Calculations on C on N's site next to O on N's site in wurtzite AlN (P63mc) (charge 0, Cs symmetry) with HSE06 at r2SCAN's lattice yield a mean distance from C to 4 Al neighbours (for the defect's C) of 1.893 Å and a mean distance from O to 3 Al neighbours (for the defect's O) of 1.941 Å.